Q: What does B3LYP give for Ba₂SrZr₂SnO₉ [Cmmm, #65] (remark: doubtful: it includes the strain energy of another functional's geometry)?
A: The mixing energy relative to Ba₃Zr₂SnO₉ and Sr₃Zr₂SnO₉ in the Cmmm structure is 0.508 meV atom⁻¹.